ordered BeIr₂Ga₀.₅Al₀.₅ [R3̄m], neutral Be-on-Ga antisite defect, simulation box of 32 atoms
functional: DFT (r2SCAN)
average outward displacement of the defect's nearest neighbors: -0.054 Å
largest displacement magnitude among host-lattice atoms: 0.057 Å

B2 RuAl [Pm3̄m], neutral Ru-on-Al antisite defect, simulation box of 32 atoms
functional: DFT (PBEsol)
average outward displacement of the defect's nearest neighbors: -0.004 Å
largest displacement magnitude among host-lattice atoms: 0.018 Å

Li₂Mo₆P₃Cl₃ [Pm], neutral Cl-on-Mo antisite defect (site 2 of 6), simulation box of 28 atoms
functional: PBE+D3(BJ)
average outward displacement of the defect's nearest neighbors: 0.054 Å
largest displacement magnitude among host-lattice atoms: 0.508 Å

ScNi₂ [Fd3̄m], neutral Ni-on-Sc antisite defect, simulation box of 24 atoms
functional: DFT (PBEsol)
average outward displacement of the defect's nearest neighbors: -0.055 Å
largest displacement magnitude among host-lattice atoms: 0.249 Å

cubic BAs, neutral B-on-As antisite defect, simulation box of 54 atoms
functional: DFT (PBEsol)
average outward displacement of the defect's nearest neighbors: -0.240 Å
largest displacement magnitude among host-lattice atoms: 0.240 Å

SnGe₂N₄ [Imma], neutral Sn-on-Ge antisite defect (6-fold site), simulation box of 28 atoms
functional: DFT (PBE)
average outward displacement of the defect's nearest neighbors: 0.097 Å
largest displacement magnitude among host-lattice atoms: 0.116 Å

H4SnN2F2 [C2/m], neutral Sn vacancy, 36-atom cell
functional: rev-vdW-DF2
remark: doubtful: the cell, or its vacuum, may be too small for this result
average outward displacement of the defect's nearest neighbors: 0.290 Å
largest displacement magnitude among host-lattice atoms: 1.026 Å

ordered In₀.₅Ga₀.₅P₀.₅As₀.₅ [P1], neutral As-on-In antisite defect (next to 3 As and 1 P), simulation box of 24 atoms
functional: DFT (PBE)
average outward displacement of the defect's nearest neighbors: -0.018 Å
largest displacement magnitude among host-lattice atoms: 0.057 Å

Al4GaN5 [R3m], neutral Al vacancy (site 2 of 4), 40-atom cell
functional: DFT (PBEsol)
average outward displacement of the defect's nearest neighbors: 0.238 Å
largest displacement magnitude among host-lattice atoms: 0.256 Å

Hf₂IrPtSi₂ [Pmc2₁], neutral vacancy on the Si sublattice (site 2 of 2), simulation box of 24 atoms
functional: DFT (r2SCAN)
average outward displacement of the defect's nearest neighbors: -0.084 Å
largest displacement magnitude among host-lattice atoms: 0.221 Å

α-CuInSe₂, neutral Cu-on-In antisite defect, simulation box of 32 atoms
functional: DFT (PBEsol)
average outward displacement of the defect's nearest neighbors: -0.194 Å
largest displacement magnitude among host-lattice atoms: 0.200 Å

1T-TiS₂, neutral vacancy on the S sublattice, +3% biaxial strain in the (0001) plane, 27-atom supercell
functional: PBE+D3(BJ)
average outward displacement of the defect's nearest neighbors: 0.320 Å
largest displacement magnitude among host-lattice atoms: 0.324 Å

SrSe2 [I4/mcm], neutral Sr vacancy, 24-atom cell
functional: DFT (PBEsol)
average outward displacement of the defect's nearest neighbors: -0.001 Å
largest displacement magnitude among host-lattice atoms: 0.166 Å

MgCd3Zn2O6 [P3m1], neutral Zn-on-Cd antisite (site 3 of 3), 48-atom cell
functional: DFT (r2SCAN)
average outward displacement of the defect's nearest neighbors: -0.188 Å
largest displacement magnitude among host-lattice atoms: 0.283 Å

Nb₂C [P3̄m1], neutral vacancy on the C sublattice, -1% biaxial strain in the (0001) plane, 27-atom supercell
functional: DFT (PBEsol)
average outward displacement of the defect's nearest neighbors: 0.039 Å
largest displacement magnitude among host-lattice atoms: 0.045 Å

ordered Hf₀.₅Ti₀.₅O₂ [C2/m], neutral vacancy on the O sublattice (site 2 of 4), simulation box of 36 atoms
functional: DFT (PBEsol)
average outward displacement of the defect's nearest neighbors: -0.019 Å
largest displacement magnitude among host-lattice atoms: 0.171 Å

ordered Cd₀.₅Hg₀.₅S₀.₅Te₀.₅ [P3m1], neutral vacancy on the Hg sublattice, simulation box of 36 atoms
functional: DFT (PBE)
average outward displacement of the defect's nearest neighbors: -0.028 Å
largest displacement magnitude among host-lattice atoms: 0.257 Å

rock-salt InP [Fm-3m], neutral In-on-P antisite, 32-atom cell
functional: DFT (r2SCAN)
average outward displacement of the defect's nearest neighbors: 0.190 Å
largest displacement magnitude among host-lattice atoms: 0.190 Å

Ga2NAs [P3m1], neutral Ga vacancy (3-fold site), 36-atom cell
functional: DFT (r2SCAN)
average outward displacement of the defect's nearest neighbors: 0.494 Å
largest displacement magnitude among host-lattice atoms: 0.497 Å

zinc-blende GaN, neutral vacancy on the Ga sublattice, simulation box of 32 atoms
functional: DFT (LDA)
average outward displacement of the defect's nearest neighbors: 0.176 Å
largest displacement magnitude among host-lattice atoms: 0.176 Å

Sb₂SSeTe [R3m], neutral S-on-Sb antisite defect (6-fold site), simulation box of 35 atoms
functional: PBE+D3(BJ)
average outward displacement of the defect's nearest neighbors: -0.017 Å
largest displacement magnitude among host-lattice atoms: 0.216 Å

HfPtSi [Pnma], neutral Pt-on-Si antisite defect, simulation box of 24 atoms
functional: DFT (r2SCAN)
average outward displacement of the defect's nearest neighbors: 0.047 Å
largest displacement magnitude among host-lattice atoms: 0.198 Å

wurtzite ZnO [P6₃mc], neutral vacancy on the O sublattice, simulation box of 36 atoms
functional: DFT (PBE)
average outward displacement of the defect's nearest neighbors: -0.184 Å
largest displacement magnitude among host-lattice atoms: 0.216 Å

ordered Hf₀.₅Ti₀.₅S₂ [Pc], neutral Hf-on-Ti antisite defect, simulation box of 24 atoms
functional: DFT (PBE)
average outward displacement of the defect's nearest neighbors: 0.061 Å
largest displacement magnitude among host-lattice atoms: 0.097 Å